Calculated properties

At the vdW-DF level, the La_Al× defect (site 1 of 3) in Al4CuAg3La2 in P-4m2, no. 115 (periodic cell with 40 atoms) shows a density of states within about 0.4 eV of the Fermi level of 0.633 states/eV per atom.

At the HSE level, Al5Ni2Rh2Ir in R3m, no. 160 shows a density of states within about 0.4 eV of the Fermi level of 0.296 states/eV per atom.

According to GGA-PBEsol, In3La5 in I4/mcm, no. 140 has a density of states within about 0.4 eV of the Fermi level of 1.189 states/eV per atom.

At the r²SCAN-L level, BiPt2Te3 in P-3m1, no. 164 shows a density of states within about 0.4 eV of the Fermi level of 0.438 states/eV per atom.

At the r²SCAN+D3(BJ) level, Zr2Ti2VN5 in R-3m shows a density of states within about 0.4 eV of the Fermi level of 0.476 states/eV per atom.

According to r²SCAN-L, Ca substituting for Mg in Mg2AuAg in P4/mmm (1 in 16) has a density of states within about 0.4 eV of the Fermi level of 0.297 states/eV per atom.

According to v2-sregTM, the B_i× defect in Y8GeAs4S3 in R-3m, no. 166 (periodic cell with 32 atoms) has a density of states within about 0.4 eV of the Fermi level of 0.249 states/eV per atom.

At the MS-B86bl level, the W_Sn defect in paolovite (SnPd2) (on 1 of 8 sublattice sites) shows a density of states within about 0.4 eV of the Fermi level of 0.474 states/eV per atom.

According to LAK, the Vac_V× defect in Mn4VHf in F-43m, no. 216 (periodic cell with 24 atoms) (remark: doubtful) has a density of states within about 0.4 eV of the Fermi level of 0.845 states/eV per atom, a spin polarisation near the Fermi level of -8.64 %, a net spin moment of the cell of 30.08 μB and a largest spin moment on one atom of 2.981 μB.

According to HSE, Pt substituting for Nb in Nb in Im-3m (1 in 32) has a density of states within about 0.4 eV of the Fermi level of 1.061 states/eV per atom.

According to GGA-PBEsol, Cu7Pt4Rh in P-3m1, no. 164 has a density of states within about 0.4 eV of the Fermi level of 0.562 states/eV per atom, a shear modulus (Hill average) of 84.89 GPa, a Young's modulus (Hill average) of 225.4 GPa, an elastic constant C11 of 373.8 GPa, an elastic constant C12 of 153.1 GPa and an elastic constant C13 of 142.7 GPa.

At the r²SCAN+SOC level, a neutral N interstitial in Sc2ZrGaN in P4/mmm (40-atom cell) shows a density of states within about 0.4 eV of the Fermi level of 0.471 states/eV per atom.

At the r²SCAN level, Fe6CoPt in I4/mmm shows a density of states within about 0.4 eV of the Fermi level of 0.443 states/eV per atom, a spin polarisation near the Fermi level of -41.03 % and a largest spin moment on one atom of 3.037 μB.

At the GGA-PBEsol level, the Pt_Cu defect in In2CuPd5 in Pbam, no. 55 (on 1 of 4 sublattice sites) shows a density of states within about 0.4 eV of the Fermi level of 0.576 states/eV per atom.

According to r²SCAN, the Mo_Nb defect in InNb3 in Pm-3n, no. 223 (on 1 of 24 sublattice sites) has a density of states within about 0.4 eV of the Fermi level of 1.168 states/eV per atom.

According to r²SCAN+SOC, the Pt_Au defect (site 1 of 3) in Au4Ba3 in R-3, no. 148 (on 1 of 16 sublattice sites) has a density of states within about 0.4 eV of the Fermi level of 0.511 states/eV per atom.